Simulation summary

| compound | system | method | remark | result |
|---|---|---|---|---|
| clean α-Al2O3(0001) slab | surface Al atom (bonded to 3 O, and to F of the adsorbate; 0.3 Å above the adsorbate-free surface's top heavy atom; Al-O 1.68 to 1.78 Å, Al-adsorbate F 1.89 Å) beside intact adsorbed SF4, at a coverage of 0.73/nm² | PBEsol ΔSCF on r2SCAN+rVV10 geometries | its lab check passed, but had no case like this; partly dissociated, with a bond stretched by over 18%; its calibration, in a metal, may not carry over; at best metastable, as a reacted form is lower | Al 2p3/2 BE (vs. E_vac of the adsorbate-free surface, one-point calibration to experiment) 79.29 eV |
| uncovered (111) face of aluminum | surface Al atom (bonded to 8 Al, and to O of the adsorbate; level with the adsorbate-free surface's top heavy atom; one of 2 alike) beside reacted dicobalt hexacarbonyl tert-butylacetylene (rearranged), at a coverage of 0.91/nm² | PBEsol ΔSCF on r2SCAN+rVV10 geometries | its lab check passed, but had no case like this; other products may be lower | BE(Al 2p3/2) relative to the Fermi edge with single-line experimental calibration 73.10 eV; Al 2p3/2 binding energy shift relative to the substrate peak 0.46 eV |
| Br–Si(100)(2×1) with one Si–Br bond per dimer atom | Al atom (in CH3AlCl; bonded to C and Cl, and to Br of the surface) of reacted AlMe2Cl (split into CH3AlBrCl (with Br from the slab, with no bond to the surface) and CH3 (on Si)), at a coverage of 0.85/nm² | r2SCAN ΔSCF on r2SCAN+rVV10 geometries | its lab check passed, but had no case like this; its calibration, in a metal, may not carry over; other products may be lower | Al 2p3/2 BE (vs. E_vac of the adsorbate-free surface, one-point calibration to experiment) 79.56 eV |
| AlN(10-10) with coadsorbed NH2 and H, one on each first-layer Al and N atom, respectively | Al atom (in C3H10AlN2O; bonded to O and N, and to 3 N of the surface) of the adsorbed product of the step N-AlMe(OiPr)* + N2H4 → N-Al(OiPr)(NHNH2)* + CH4 (earlier: AlMe2(OiPr) monomer binds at N-H and loses Me as CH4), at a coverage of 1.08/nm² | r2SCAN ΔSCF on r2SCAN+rVV10 geometries | its lab check passed, but had no case like this; its calibration, in a metal, may not carry over; the product may have lower forms | Al 2p3/2 BE (vs. E_vac of the adsorbate-free surface, one-point calibration to experiment) 77.67 eV |